Calculated properties

At the DLPNO-CCSD(T)/CBS//B3LYP-D4 plus ωB97M-V/SMD solvation level, the aqueous reaction HF + Sc(OH)2(NHScF2(H2O))(H2O) → Sc(OH)2(NH2)(H2O) + ScF3(H2O) (undissociated molecules at 1 mol/L in pure water, no explicit solvent) (remark: checked against only a few measurements; the continuum hydrates HF too weakly) shows a ΔG at 25 °C of -110.4 kJ mol⁻¹.

At the LAK on r2SCAN geometries level, an O atom (bonded to 2 In and 2 Zn; 3.58 Å from the defect) at an O vacancy (charge +2; the missing O was bonded to 4 In; nearest metals In at 2.4 Å, In at 2.4 Å, In at 2.7 Å, In at 2.9 Å and Zn at 3.6 Å) in amorphous oxide of In and Zn in the atomic ratio 2:1 (remark: such values missed their lab check; a learned potential made the glass) shows an electric quadrupole coupling constant C_Q of the O-17 nucleus of 1.98 MHz.

According to r2SCAN+rVV10, an O atom (bonded to C, and to Si of the surface) of intact adsorbed CO2 on bare Si0.5Ge0.5(100) slab with surface dimers buckled in a p(2 × 2) pattern (coverage = 0.82/nm2) (remark: one random arrangement of the alloy) has a r(O-C) of 1.37 angstrom, a length of the O-Si bond to the substrate of 1.73 angstrom and a height along the surface normal, measured from the adsorbate-free slab's topmost heavy atom of 1.1 angstrom.

According to rev-vdW-DF2, the reaction Rh(MeCp)(chd)(g) + 11/2 O3(g) → Rh(s) + C6H6(g) + 6 CO2(g) + 9/2 H2O(g) (chd: 1,3-cyclohexadiene) (remark: this method missed its lab check, putting depositions too far uphill) has a reaction energy from total electronic energies of -42.05 eV, a reaction free energy at 200 °C with each gas at 1 bar of -45.20 eV, a reaction free energy at 300 °C with each gas at 1 bar of -45.90 eV and a reaction free energy at 400 °C with each gas at 1 bar of -46.59 eV.

At the ωB97M-V//r2SCAN+rVV10 level, CoCp(CO)2 adsorbed on bare GaAs(110) (coverage 0.74 per nm², intact) (remark: the same calculation in r2SCAN+rVV10 missed its lab check) shows an adsorption energy, defined as E(adsorbate/surface) − E(surface) − E(free adsorbate) of -0.79 eV.

According to RPBE ΔSCF on r2SCAN+rVV10 geometries, a Ru atom (in a molecule with no bond to the surface; bonded to 10 C) of intact adsorbed Ru(EtCp)2 on Ru(0001) with 1 ML of H in fcc sites (coverage = 0.99/nm2) (remark: its lab check passed, but had no case like this; a charge-transfer final state, so the main line may lie higher; less sure for a transition metal in a compound) has a Ru 3d5/2 binding energy (referenced to the Fermi level, calibrated to one measured line) of 279.91 eV and a Ru 3d5/2 binding energy shift relative to the substrate peak of -0.08 eV.

According to dielectric-dependent r2SCAN hybrid on r2SCAN geometries, Au on Al's site at the Al core of the 90° Shockley partial in AlSb (F-43m) (Burgers vector 1/6⟨112⟩, line along ⟨110⟩, glide plane (111), core structure: glide set, with the double-period reconstruction, one defect per 17.5 Å of line) (remark: the same calculation in r2SCAN missed its lab check in Si) has a dislocation binding energy with the Fermi level at the middle of the band gap, positive if attractive, defect charge -2 in the bulk and 0 at the dislocation core of 1.09 eV.

At the r2SCAN-D4//ωB97X-D3(BJ) level, the reactant complex of the gas-phase ligand exchange NbF5 + SiCl(CH3)3 → NbClF4 + SiF(CH3)3 (singlet) (remark: not checked against measurements) shows a ΔH(298 K) relative to separated reactants of -40.3 kJ mol⁻¹.

At the r2SCAN-D4//ωB97X-D3(BJ) level, the ligand-exchange pathway from Co(CH2CHCH2)(CO)3 + Al(C2H5)3 to Co(C2H5)(CO)3 + Al(CH2CHCH2)(C2H5)2 in the gas phase (remark: not checked against measurements) shows a ΔH_r(T = 298 K) of 64.0 kJ mol⁻¹.

At the r²SCAN level, a Zn atom (bonded to 4 O; 2.75 Å from the defect) at an O vacancy holding two H (charge 0; as two H on metals; the missing O was bonded to 1 In and 3 Zn; nearest metals Zn at 1.8 Å, In at 1.8 Å, Zn at 2.2 Å, Zn at 2.7 Å and In at 3.2 Å) in amorphous oxide of In and Zn in the atomic ratio 1:2 (remark: not checked against measurements; a learned potential made the glass; with the core hole its sign may differ) shows an initial-state Zn 1s binding energy relative to the average for zinc in the defect-free film of 0.14 eV and an initial-state Zn 1s core-level binding energy shift relative to the same atom in the defect-free structure of 0.12 eV.

At the rev-vdW-DF2 level, the reaction Ni(CO)* → Ni* + CO* on Al-terminated Ni2Al3(10-11) (remark: this method missed its lab check) shows a transition-state energy relative to the adsorbed reactant of 0.95 eV.

According to PBE0-D3(BJ)/SMD//B3LYP-D4, HF2⁻-mediated Si-O bond rupture of Si(C(CH3)3)(OH)2-OSiH3 in aqueous solution, a cluster model of a low-dielectric-constant film or silane monolayer (associative attack at 1 molar etchant, with 3 more water molecules included explicitly) (remark: this method missed its lab check; the change with temperature is unreliable) has a log10(k_Eyring/s⁻¹) per bond at 80 °C with 1 mol/L etchant of -0.4.

According to LAK on r2SCAN geometries, an O atom (bonded to 2 Ga and 1 Zn; 2.80 Å from the defect) at an O vacancy with one H 3.9 Å away (charge -1; as H on metal; the missing O was bonded to 2 Ga and 1 Zn; the metals nearest to the vacant site are Ga at 1.3 Å, Ga at 2.1 Å, In at 2.1 Å, Ga at 3.3 Å and Ga at 3.4 Å) in amorphous indium gallium zinc oxide with an atomic ratio of In:Ga:Zn = 1:2:1 (remark: such values missed their lab check; a learned potential made the glass; metals trap two of the electrons, and in HSE06 such forms are almost never as stable as charge +1) has an electric quadrupole coupling constant C_Q of the O-17 nucleus of 5.35 MHz.

According to GGA-PBEsol, polar orthorhombic (Pca21) HfO2 with Y on 6.25% of the cation sites and W on 3.12% of the cation sites (stress-free, one quasi-random Hf29Y2WO64 cell, single domain, axis 1 the long one and 3 along the polarization as counted from fluorite) (remark: not checked against measurements) has a C44 of 88 GPa, a C55 of 87 GPa and a C66 of 126 GPa.

According to PW6B95-D3(BJ)//ωB97X-D3(BJ), the pre-reaction complex of the gas-phase ligand exchange ScBr3 + GeH4 → ScHBr2 + GeH3Br (S = 0) (remark: not checked against measurements) has a ΔH(298 K) relative to separated reactants of -43.6 kJ mol⁻¹.

According to LDA on r2SCAN+rVV10 geometries, a shorted capacitor of polar (Pca21) Hf0.5Zr0.5O2 (001) between RuAl(110) electrodes (8 cation planes thick, ordered alloy, CsCl-type RuAl strained to fit the film, abrupt single-domain model, polarization counted from cubic fluorite, with 1/2 O added for each outermost cation at its top interface, at the top electrode) (remark: the same calculation in r2SCAN+rVV10 missed its lab check; includes any change in the interface's bonding) has a change in electron Schottky barrier height on polarization reversal (P away from minus toward the electrode) of -0.03 eV.

According to transition-state theory on r2SCAN+rVV10, the etch step (*N)2(*NH)Si(OCH3) + H2O(g) → (*N)2(*NH)Si(OH) + CH3OH(g) (H2O replacing OCH3) on β-Si3N4(0001) with surface group densities of 6.0 nm⁻² for NH2 and 6.0 nm⁻² for NH (simulation cell of 1.50 nm²) (remark: this method missed its lab check on barriers; a lower path may exist) has a log10 of the rate of passage through the TS in s⁻¹ per free site from the gas-phase reactant at 1 Torr and 25 °C of -31.3, a log10 of the rate of passage through the TS in s⁻¹ per free site from the gas-phase reactant at 1 Torr and 250 °C of -17.2, a log10 of the rate of passage through the TS in s⁻¹ per free site from the gas-phase reactant at 1 Torr and 600 °C of -9.5, a log10 of the rate constant in s⁻¹ for reaction from the adsorbed state at 25 °C of -28.9, a log10 of the rate constant in s⁻¹ for reaction from the adsorbed state at 250 °C of -11.4 and a log10 of the rate constant in s⁻¹ for reaction from the adsorbed state at 600 °C of -2.1.

According to r²SCAN, an O atom (bonded to 1 Ga and 3 Zn; 3.57 Å from the defect) at interstitial H (charge -1; as a hydroxyl; nearest metals Ga at 2.3 Å, Zn at 2.4 Å, Ga at 2.6 Å, Ga at 2.7 Å and Zn at 2.8 Å) in amorphous oxide of Ga and Zn in the atomic ratio 1:2 (remark: such values missed their lab check; a learned potential made the glass; it may ionize in a larger cell; metals trap two of the electrons, and in HSE06 such forms are almost never as stable as charge +1) has an electric quadrupole coupling constant C_Q of the O-17 nucleus of -2.42 MHz and an EFG asymmetry parameter η of 0.17.

At the DD-PBE0 on HSE06 geometries level, an Al monovacancy adjacent to Si at the Al position in AlN (aluminium nitride) (charge -1, spin 1/2, about C1 symmetry, nucleus: N with 4 Al at 1.88 to 1.90 Å, 2.9 Å from the atom with the most spin) shows an isotropic ¹⁴N hfcc of 3.94 MHz, a dipolar hyperfine coupling T of ¹⁴N (A∥ = A_iso + 2T) of 1.88 MHz, a ¹⁴N quadrupole coupling constant e²qQ/h of -0.07 MHz and a net spin within the atom's Voronoi cell of 0.032 electrons.

At the r2SCAN-D4/SMD//B3LYP-D4 level, the aqueous oxidation of the Si-Ge bond in SiH(GeH3)(OH)-GeH3, a cluster model of SiGe, by peracetic acid with HF (3 extra waters included explicitly, relative to the preassociated etchant at 1 M, multistep oxidation path) (remark: this method missed its lab check; ωB97M-V's barriers for Ge and SiGe are far above those from measured etch rates) shows a Gibbs free energy of activation ΔG‡ at 25 °C for the greatest climb from the reactants or any previously reached minimum of 60.6 kJ mol⁻¹ and a log10 of the reaction rate per bond in 1/s from the Eyring equation at 25 °C with the preassociated etchant complex at 1 M of 2.2.

At the DD-r2SCAN level, an interstitial F atom adjacent to Sc at the Ga position in GaN (gallium mononitride) (spin state with total moment 1 μB for defect charge 0 and 0 μB for defect charge -1) (remark: one charge is never the lowest (negative U); such values missed their lab check) shows an E_em for electron capture at q = 0 (vertical, if radiative) of 0.89 eV and a Franck-Condon photoionization energy for hole release from charge 0 of 2.81 eV.

At the transition-state theory on RPBE with r2SCAN+rVV10's prefactor level, Ge/Ta(110) (single adatom) (remark: the same calculation in r2SCAN+rVV10 missed its lab check on barriers) shows a rate constant k_hop(25 °C) per path, easiest direction of 1200 s⁻¹, a rate constant k_hop(100 °C) per path, easiest direction of 100000 s⁻¹, a rate constant k_hop(250 °C) per path, easiest direction of 1.5e+07 s⁻¹ and a rate constant k_hop(400 °C) per path, easiest direction of 2.5e+08 s⁻¹.

According to HISS, H_O in a-InWO (In:W = 5:1) (averaged across sites) (remark: a learned potential made the glass; not checked against measurements) has a vacancy-filling energy per H relative to H2 gas, with charge 0 empty and +1 filled and the Fermi energy at the conduction-band minimum (negative if favorable) of -0.17 eV.

At the RPBE level, diffusion of the interstitial O along the Σ5 (310)[001] symmetric tilt grain boundary in θ-CuAl2 (remark: not checked against measurements) shows an E_m along [001] of 0.75 eV, an E_m along [1-30] of 1.98 eV, a minimum migration barrier over directions, relative to the bulk value of -0.32 eV and a migration barrier in the easiest direction minus the bulk's, plus the segregation energy of -0.49 eV.

According to PBEsol ΔSCF on r2SCAN+rVV10 geometries, a Si atom (in H5Si2; bonded to 3 H and Si) of reacted Si2H6 (split into H5Si2 (on O) and H (on Ga)) on clean β-Ga2O3(010) slab (coverage = 0.73/nm2) (remark: not checked against measurements; the surface is metastable, as it has a lower form; other products may be lower) has a ΔE_B(Si 2p3/2) relative to Si coordinated by 3 H and one Si in Si2H6 gas of 0.13 eV.

At the r²SCAN level, an In atom (bonded to 6 O; 3.85 Å from the defect) at an O vacancy (charge +2; the missing O was bonded to 4 In; nearest metals In at 2.3 Å, In at 2.4 Å, In at 2.6 Å, In at 2.7 Å and Ga at 3.3 Å) in amorphous In-Ga-Zn oxide (In:Ga:Zn = 3:2:1) (remark: such values missed their lab check, which had only other elements; a learned potential made the glass; the structure isn't a minimum in HSE06) shows a ¹¹⁵In NQCC (C_Q) of -309 MHz and an EFG asymmetry parameter η of 0.32.

According to r2SCAN+rVV10//rev-vdW-DF2, the reaction Co(CH3CH(CH2)CH3)(tmeda)Cl* → Co(CH3C(CH2)CH3)(tmeda)Cl* + H* on Al/Co-terminated CoAl(110) (tmeda: tetramethylethylenediamine) (remark: this method puts whole depositions too far uphill; a bond is so stretched that an adsorbate may be little more than its pieces; the energy of spin polarization is rev-vdW-DF2's; the slab's lower magnetic state isn't used) has an energy change of the surface reaction, each species adsorbed on its own of -0.35 eV.

According to harmonic transition-state theory on optB88-vdW//rev-vdW-DF2, CCCHCHCHCO* → CHCHCHCC* + CO* on Ir(100) (remark: the same calculation in rev-vdW-DF2 missed its lab check on barriers) has a log10 of the forward rate constant in s⁻¹ at 200 °C of 10.2, a log10 of the forward rate constant in s⁻¹ at 300 °C of 10.9, a log10 of the forward rate constant in s⁻¹ at 400 °C of 11.4 and a log₁₀(k_−1/s⁻¹), reverse step, per site with θ = 1 for each reacting adsorbate, T = 300 °C of 0.0.

According to binary-encounter-Bethe (BEB) theory on G0W0 levels//ωB97X-D3(BJ), gaseous SiHFBr2 (name: dibromofluorosilane) (remark: not checked against measurements) has a position of the maximum in the electron ionisation cross-section of 70 eV.

According to r²SCAN, an In atom (bonded to 4 O and 1 H; to 5 O without the defect; 2.26 Å from the defect) at an O vacancy holding one H (charge +1; as H on metal; the missing O was bonded to 1 In and 3 Ga; nearest metals Ga at 1.9 Å, Ga at 1.9 Å, Ga at 2.2 Å, In at 2.3 Å and Ga at 3.4 Å) in amorphous oxide of In and Ga in the atomic ratio 1:2 (remark: not checked against measurements; a learned potential made the glass; without the cell's charged background, about 0.2 eV higher per unit of positive charge; with the core hole its sign may differ) has an initial-state In 1s binding energy relative to the average for indium in the defect-free film of 0.61 eV and an initial-state In 1s core-level binding energy shift relative to the same atom in the defect-free structure of 0.47 eV.

At the ωB97M-V/SMD//B3LYP-D4 level, the first transition state in the aqueous oxidation of the Si-C bond of Si(OH)2F-CH3 (a cluster model of a low-k organosilicate) by H2O2 with F⁻ (3 further explicit waters, etchant at 1 mol/L, its parts already together, multistep oxidation; at this point: Si-O forms and 2 H transfers) shows a Wiberg bond index (WBI) for the Si-C bond to the departing group of 0.77, a central Si atomic charge (IAO) of 1.84 e, an IAO charge on the leaving C of -0.94 e and a Wiberg index of the developing Si···O bond of 0.33.

At the r²SCAN level, an In atom (bonded to 5 O; to 6 O without the defect; 2.38 Å from the defect) at an O vacancy (charge +2; the missing O was bonded to 3 In; nearest metals In at 2.3 Å, In at 2.4 Å, In at 2.4 Å, In at 3.2 Å and In at 3.5 Å) in amorphous oxide of In and Zn in the atomic ratio 5:1 (remark: such values missed their lab check, which had only other elements; a learned potential made the glass) shows a ¹¹⁵In NQCC (C_Q) of 220 MHz and an EFG asymmetry parameter η of 0.85.